Calculated properties

L12 Pt3Zn in Pm-3m by PBE => shear modulus G 66.8 GPa, Young's modulus of elasticity 181 GPa
UO2Br in Cmcm by r²SCAN+rVV10 => shear modulus G 32 GPa, Young's modulus of elasticity 79 GPa
RbTl3S4 in P4/mcc by r²SCAN+rVV10 => shear modulus G 15.6 GPa, Young's modulus of elasticity 39.9 GPa
Rb5CuO2S in P4/mmm by r²SCAN+rVV10 => shear modulus G 11 GPa, Young's modulus of elasticity 28 GPa
CrReB in Ima2 by r²SCAN => shear modulus G 189 GPa, Young's modulus of elasticity 464 GPa
Na5AuSb2 in R-3m by r²SCAN+rVV10 => shear modulus G 8 GPa, Young's modulus of elasticity 23 GPa
AlMo(BO3)2 in R-3 by r²SCAN+U => shear modulus G 117.2 GPa, Young's modulus of elasticity 296 GPa
Rh2MnSi in R-3m by r²SCAN => shear modulus G 62 GPa, Young's modulus of elasticity 170 GPa
Hf2Mo3Os in P63/mmc by r²SCAN => shear modulus G 72 GPa, Young's modulus of elasticity 195 GPa
ZrTaRu2 in Fm-3m, no spin by PBE => shear modulus G 51 GPa, Young's modulus of elasticity 142 GPa
CsNaBe2F6 in P21 by r²SCAN => shear modulus G 12.6 GPa, Young's modulus of elasticity 32 GPa
U4O11 in C2/m by r²SCAN+U => shear modulus G 44 GPa, Young's modulus of elasticity 119 GPa
ZrCu2Zn in Fm-3m by r²SCAN => shear modulus G 50 GPa, Young's modulus of elasticity 133 GPa
ScGa in Cmcm by PBE => shear modulus G 42.6 GPa, Young's modulus of elasticity 108 GPa
Mg8O7(OH)2 in P-1 by r²SCAN+rVV10 => shear modulus G 97 GPa, Young's modulus of elasticity 237 GPa
NpNi in Fd-3m, without spin polarization by r²SCAN => shear modulus G 56.7 GPa, Young's modulus of elasticity 156 GPa
CsTaSe3 in Cmc21 by r²SCAN+rVV10 => shear modulus G 13 GPa, Young's modulus of elasticity 32 GPa
Re2MnB3 in Cmcm, no spin by PBE => shear modulus G 136 GPa, Young's modulus of elasticity 361 GPa
ThGeS in I4/mmm by r²SCAN => shear modulus G 62.2 GPa, Young's modulus of elasticity 156 GPa
V2Ga3 in P4/m by r²SCAN => shear modulus G 76 GPa, Young's modulus of elasticity 195 GPa
LaAu2Sb in R-3m, without spin polarization by r²SCAN => shear modulus G 17 GPa, Young's modulus of elasticity 47 GPa
ScAgSn in P63mc by r²SCAN => shear modulus G 42 GPa, Young's modulus of elasticity 108 GPa
SrAg2Ge2 in I4/mmm by r²SCAN => shear modulus G 36 GPa, Young's modulus of elasticity 91 GPa
CoBe in Pm-3m by r²SCAN => shear modulus G 119 GPa, Young's modulus of elasticity 299 GPa
BeB2Se4 in I-4 by r²SCAN => shear modulus G 62 GPa, Young's modulus of elasticity 147 GPa
LiYS2 in R-3m by r²SCAN => shear modulus G 30.9 GPa, Young's modulus of elasticity 77 GPa
epsilon-titanium monoxide by PBE => shear modulus G 132 GPa, Young's modulus of elasticity 329 GPa
lutetia in Pmma by PBE => shear modulus G 51 GPa, Young's modulus of elasticity 136 GPa; vs measured: Lu2O3 (Ia-3): Young's modulus = 204 GPa; Lu2O3 (Mn2O3 type, Ia-3): shear modulus = 69.31 GPa (polycrystal, 293 K, 96% dense, resonance)
SrBe2N2 in P-3m1 by r²SCAN+rVV10 => shear modulus G 116 GPa, Young's modulus of elasticity 275 GPa
Ni4B3 in C2/c by PBE => shear modulus G 91 GPa, Young's modulus of elasticity 240 GPa
Cs2TlRhF6 in Fm-3m by r²SCAN => shear modulus G 16 GPa, Young's modulus of elasticity 42 GPa
Li2MgPb in F-43m by r²SCAN => shear modulus G 25.2 GPa, Young's modulus of elasticity 61 GPa